DFT results

According to DFT-PBEsol, a neutral vanadium vacancy defect (next to 3 C and 3 N) in Nb2VCN2 in P3m1 (48-atom supercell) has a density of electronic states g(E) within roughly 0.4 eV on either side of the Fermi level of 0.414 states/eV per atom. According to optB88-vdW, Ni substituting for Pd (4-fold site) in La2Pd3IrSn4 in C222 (1 in 9) has a density of electronic states g(E) within roughly 0.4 eV on either side of the Fermi level of 0.618 states/eV per atom. At the TM level, Zr3CoPtNiAl3 in P3 shows a density of electronic states g(E) within roughly 0.4 eV on either side of the Fermi level of 0.484 states/eV per atom. At the TM level, a neutral silicon-on-barium antisite defect in EuGe2-type barium silicide (27-atom supercell) shows a density of electronic states g(E) within roughly 0.4 eV on either side of the Fermi level of 0.336 states/eV per atom. At the DFT-r2SCAN level, substitutional europium on the strontium site in Sr-Zn-Al compound SrZn2Al6 in P4/mmm (site fraction 1/4) shows a density of electronic states g(E) within roughly 0.4 eV on either side of the Fermi level of 0.500 states/eV per atom, a spin polarization near the Fermi level of 22.57 %, a net spin magnetization integrated over the cell of 7.174 μ_B and a largest atomic spin magnetic moment of 6.476 μ_B. According to DFT-PBEsol, substitutional boron on the sulfur site in Sc4SbS2 in P21/m (site fraction 1/8) has a density of electronic states g(E) within roughly 0.4 eV on either side of the Fermi level of 0.596 states/eV per atom. According to DFT-PBEsol, a neutral titanium-on-zirconium antisite defect (site 1 of 3) in zirconium titanium nitride (Zr5TiN6) in P-3m1 (36-atom supercell) has a density of electronic states g(E) within roughly 0.4 eV on either side of the Fermi level of 0.354 states/eV per atom. According to DFT-PBEsol, Ge substituting for Al in BiRu2AlO6 in R3 (1 in 4) has a density of electronic states g(E) within roughly 0.4 eV on either side of the Fermi level of 0.545 states/eV per atom, a spin polarization near the Fermi level of -39.50 %, a net spin magnetization integrated over the cell of 6.954 μ_B and a largest atomic spin magnetic moment of 0.698 μ_B.